α-B6O(10-11) covered by hexagonal AuSn(10-10) by r2SCAN+rVV10 -> d_min (film–substrate) 2.17 Å, interface dipole -1.43 eV
P-3m1 BaMg2P2(0001) on P-3m1 Pr2O3(0001), fit 2 by r2SCAN+rVV10 with HSE06 band edges (remark: 4f levels left out) -> VBO (BaMg2P2 − Pr2O3) 2.20 eV, CBO (BaMg2P2 − Pr2O3) -1.24 eV
Pnma Ni2Si(100) on C2/c SrSiO3(11-1) by r2SCAN+rVV10 (remark: this method failed a lab check: work of separation) -> work of separation (WoS) 0.949 J/m²
orthorhombic CsS(010) covered by trigonal PtSe2(0001) by r2SCAN+rVV10 (remark: this method failed a lab check: work of separation) -> work of separation (WoS) 0.364 J/m²
2L-Lu2CCl2 by r2SCAN+rVV10 -> reversible work of separation per unit interface area 0.240 J/m², interlayer shear force constant per unit area 11.8 GPa/nm, vertical gap between the layers' outermost atomic centres 3.02 Å
ZnO/MgxZn1−xO (x = 0.125) on a (0001) Mg0.125Zn0.875O substrate by HSE06 + spin-orbit coupling -> CBO (Mg0.125Zn0.875O − ZnO) 0.169 eV, calculated Eg(ZnO) 2.47 eV, calculated Eg(Mg0.125Zn0.875O) 2.74 eV
P-3m1 SrZn2P2(0001) on F-43m GaAs(111)B by r2SCAN+rVV10 with HSE06 band edges -> VBO (SrZn2P2 − GaAs) -0.232 eV, CBO (SrZn2P2 − GaAs) -0.0921 eV
P63mc CdSe(10-10) on P-3m1 MgI2(0001) by r2SCAN+rVV10 with HSE06 band edges -> VBO (CdSe − MgI2) 0.835 eV, CBO (CdSe − MgI2) -1.85 eV
SnSe(100) [Pnma]/cubic Na2Se(111) heterointerface by r2SCAN+rVV10 with HSE06 band edges -> VBO (SnSe − Na2Se) 0.653 eV, CBO (SnSe − Na2Se) -1.31 eV
P63mc CdS(0001)A on Fm-3m PbS(111) by r2SCAN+rVV10 -> work of separation (WoS) 0.637 J/m², d_min (film–substrate) 2.57 Å, interface dipole 0.594 eV
P63/mmc Sc2O2S(0001) on P-3m1 La2O3(0001), fit 3 by r2SCAN+rVV10 with HSE06 band edges -> VBO (Sc2O2S − La2O3) 1.16 eV, CBO (Sc2O2S − La2O3) -0.867 eV
bilayer with HfS3 on top of HfNCl by r2SCAN+rVV10 with HSE06 band edges (remark: this method failed a lab check: barrier for holes) -> VBO (HfNCl − HfS3) -0.921 eV
P6222 NbGe2(10-10) on Fm-3m Rh(100) by r2SCAN+rVV10 -> work of separation (WoS) 4.21 J/m², d_min (film–substrate) 2.34 Å, contact potential -0.433 eV
HgI2 on In2Se3-tet by HSE06 with r2SCAN's spin-orbit shift -> calculated Eg(In2Se3-tet) 1.50 eV, calculated Eg(HgI2) 2.56 eV
bilayer with MgCl2 on top of GeSe by r2SCAN+rVV10 with HSE06 band edges (remark: this method failed a lab check: barrier for holes) -> VBO (GeSe − MgCl2) 4.24 eV
Ag(111) on LaGaO3(120) (orthorhombic perovskite structure) by r2SCAN+rVV10 (remark: this method failed a lab check: a work of adhesion's change between two substrates) -> interfacial cleavage energy 0.790 J/m², min(W_sep, 2γ_metal) 0.788 J/m², contact angle 111 degrees
cubic Rb2O(110) covered by trigonal Si3N4(10-10) by r2SCAN+rVV10 -> work of separation (WoS) 2.37 J/m², d_min (film–substrate) 1.59 Å, interface dipole 2.96 eV
AlSb/InAs1−xPx (x = 0.5625) on a (001) InAs0.4375P0.5625 substrate by HSE06 + spin-orbit coupling -> CBO (InAs0.4375P0.5625 − AlSb) -0.939 eV, VBO (AlSb − InAs0.4375P0.5625) 0.584 eV, calculated Eg(AlSb) 1.23 eV, calculated Eg(InAs0.4375P0.5625) 0.876 eV
cubic perovskite BaO3Pa by r²SCAN -> calculated electronic band gap 0.29 eV
tetragonal Ca4Sb2O(001) covered by orthorhombic MoP2(010) by r2SCAN+rVV10 (remark: this method failed a lab check: work of separation) -> work of separation (WoS) 0.833 J/m²
hexagonal AuSn(0001) covered by fcc Rh(110) by r2SCAN+rVV10 -> work of separation (WoS) 3.54 J/m², d_min (film–substrate) 2.54 Å, contact potential 0.194 eV
interface between Ag(111) and HfSiO4(100) by r2SCAN+rVV10 -> interface spacing 2.21 Å
rhombohedral Bi2Se3(0001) covered by α-Ti3AlC2(0001) by r2SCAN+rVV10 (remark: this method failed a lab check: work of separation) -> work of separation (WoS) 3.15 J/m²
tetragonal TaTe4(100) covered by 1T-PtTe2(0001) by r2SCAN+rVV10 -> work of separation (WoS) 0.389 J/m², d_min (film–substrate) 3.36 Å, contact potential -0.453 eV
P42/mnm SnO2(101) on P63/mmc WSe2(0001) by r2SCAN+rVV10 -> work of separation (WoS) 0.480 J/m², d_min (film–substrate) 2.88 Å, interface dipole 0.817 eV
In5Zn2Zr4 [P2/m] by r²SCAN -> bulk modulus K 98 GPa
rhombohedral GeSb2Te4(0001) covered by cubic CsAu(110) by r2SCAN+rVV10 -> work of separation (WoS) 0.347 J/m², d_min (film–substrate) 2.96 Å, interface dipole -1.04 eV
hcp Lu(10-11) covered by cubic ZrN(100) by r2SCAN+rVV10 -> work of separation (WoS) 2.78 J/m², d_min (film–substrate) 2.26 Å, contact potential -1.19 eV
fcc Pd(100)/olivine-type Ca2GeO4(010) by r2SCAN+rVV10 with HSE06 band edges (remark: this method failed a lab check: a barrier's change between two metals on one substrate) -> barrier height ΦBn 1.96 eV, barrier height ΦBp 3.49 eV
hexagonal Ru(0001) covered by hexagonal Ti2AlC(0001) by r2SCAN+rVV10 -> work of separation (WoS) 5.53 J/m², d_min (film–substrate) 2.45 Å, contact potential -0.325 eV
R-3m AgScO2(0001) on R-3m Sb2Te3(0001) by r2SCAN+rVV10 with HSE06 band edges -> VBO (AgScO2 − Sb2Te3) -0.182 eV, CBO (AgScO2 − Sb2Te3) 3.13 eV
F-43m GaAs(100) on Pm-3m KTaO3(100), fit 2 by r2SCAN+rVV10 -> work of separation (WoS) 0.777 J/m², d_min (film–substrate) 1.92 Å, interface dipole 2.97 eV